First-principles data

Mn₃HgTe₄ [P1, #1], under uniaxial strain of +3% in the [010] direction, other dimensions fixed by r²SCAN+rVV10 => net magnetization 0.00 μ_B/atom
Cs₂MnF₂Cl₄ [I4/mmm, #139] by hybrid DFT (HSE06) => net magnetization 0.33 μ_B/atom
MnRu₂Sn [R3̄m, #166] by DFT (r2SCAN) => net magnetization 0.00 μ_B/atom
MnCaSe₂ [R3̄m, #166] by DFT-PBEsol (remark: not the ground state) => net magnetization 1.25 μ_B/atom
Gd₃GaO [Pm3̄m, #221] by DFT (r2SCAN) (remark: not the ground state) => net magnetization 4.48 μ_B/atom
La₂FeAlO₆ [I4/m, #87] by optB86b-vdW+SOC (remark: not the ground state) => net magnetization 0.26 μ_B/atom
SrLaCo2N2 [P-4m2], on the lattice of SrLaRh2N2 by hybrid DFT (HSE06) => net magnetization 0.51 μ_B/atom
InMnSn [P4/nmm, #129] by DFT (r2SCAN) => net magnetization 1.23 μ_B/atom
Fe₃Ni₃SbAs₂ [P6̄2m, #189] by DFT (r2SCAN) (remark: not the ground state) => net magnetization 0.95 μ_B/atom
L12 Ni₃Co by HSE12 => net magnetization 1.05 μ_B/atom [experimental value: Ni3Co (Fm-3m): saturation moment per atom 0.9 μB (extrapolated to 0 K and infinite field, magnetic induction)]
CoCr₂SnO₆ [R3, #146] by DFT (r2SCAN) => net magnetization 0.30 μ_B/atom
Ba₃Ti₂Se₆ [I4/mmm, #139] by DFT (LDA) (remark: doubtful) => net magnetization 0.00 μ_B/atom